Simulation summary

- zinc-blende AlSb(110) surface, 4.4 Å thick: DFT-r2SCAN E_vac − E_VBM 5.4 eV; vs observed: ionisation energy 5.15 eV (single crystal, (110) face, photoelectric threshold)
- TiMoPt2Ni2 in Cm, (010) surface, 4.1 Å film: DFT-PBEsol electronic DOS in a window of about ±0.2 eV centered on the Fermi energy 1.213 states/eV per atom
- In4P2AsSb in No. 160, V(P)⁰ defect (site 2 of 2), 32 atoms/cell: PBE+D3(BJ) (remark: doubtful) net spin magnetization integrated over the cell 0.481 Bohr magnetons, maximum spin magnetic moment on a single atom 0.051 Bohr magnetons
- PdP2 in No. 15, Si(P) defect, with 4.17% silicon: DFT-PBEsol cell parameter a 6.771 angstrom, length of lattice vector b 5.872 angstrom, c 5.876 angstrom, mean dopant-site bond length (CN = 4) 2.314 angstrom, change in cell volume per atom -0.186 %
- AlCu2InO4(11-20) surface in No. 164, 7.8 Å thick: DFT-r2SCAN E_vac − E_VBM 4.5 eV
- HfZr2TiO8 in No. 82, V(O)⁰ defect (3-fold site), 24-atom supercell, referenced to the pure elements: TPSS (remark: doubtful: it includes the strain energy of another functional's geometry) formation enthalpy 5.7 eV
- CdMgAl3GaO8 in R3m: DFT (LDA) electron effective mass m* 0.33 mₑ
- SiGe in No. 36, Li(i)⁰ defect, in-plane strain: +2.4% biaxial, plane: (10-10), cell size: 32 atoms, μ_Ge at the Ge-rich limit: PW91 (remark: doubtful: it includes the strain energy of another functional's geometry) formation enthalpy 0.2 eV
- zinc-blende SiC(110) surface, H-capped slab of thickness 7.7 Å: DFT-PBEsol E_vac − E_VBM 5.1 eV
- RhCoNiAl3 in No. 71: DFT (LDA) calculated Eg 0.0 eV
- Nb3AsP2 in No. 44: SevenNet-l3i5 (machine-learned potential) VRH shear modulus G 93.45 GPa, polycrystalline Young's modulus (Hill) 237.8 GPa, Poisson's ratio (Hill) 0.272
- Ti2NbN3(010) surface in No. 71, 6.5 Å thick: RPBE (remark: doubtful: it includes the strain energy of another functional's geometry) surface energy 0.9 J m⁻²